the gas-phase reaction [Sc(OSiMe3)3]2 → 2 Sc(OSiMe3)3 by ωB97M-V//PBE0-D3(BJ) (remark: not checked against measurements) -> dissociation enthalpy at 298 K 310.7 kJ/mol, Gibbs energy of reaction at 298 K and 1 bar 218 kJ/mol, Gibbs energy of reaction at 500 K and 1 bar 153 kJ/mol, Gibbs energy of reaction at 700 K and 1 bar 90 kJ/mol
gas-phase reaction [RhCl(CO)2]2 → 2 RhCl(CO)2 by r2SCAN-D4//PBE0-D3(BJ) (remark: not checked against measurements) -> dissociation enthalpy at 298 K 229.4 kJ/mol